Task: estimate the r2SCAN result for a Zn atom (bonded to 4 O; 3.63 Å from the defect) at an O vacancy holding two H (charge 0; as two H on metals; the missing O was bonded to 2 Ga and 1 Zn; nearest metals Ga at 1.7 Å, Zn at 1.9 Å, Ga at 2.9 Å, Zn at 3.4 Å and Zn at 3.6 Å) in amorphous gallium-zinc oxide (1:5 Ga:Zn) (remark: not checked against measurements; a learned potential made the glass; includes a lasting rearrangement of the glass; with the core hole its sign may differ).
Answer: initial-state Zn 1s binding energy relative to the average for zinc in the defect-free film 0.29 eV and change in the atom's initial-state Zn 1s binding energy on introducing the defect -0.30 eV